DFT results

ωB97M-V/SMD//B3LYP-D4 gives the aqueous cleavage of the Si-Si bond of Si(OH)3-SiH(SiH3)2 (a cluster model of silicon) by F⁻ (3 further explicit waters, etchant at 1 mol/L, associative path) (remark: this method missed its lab check) an Eel(product complex) − Eel(separated reactants) of -142.8 kJ mol⁻¹.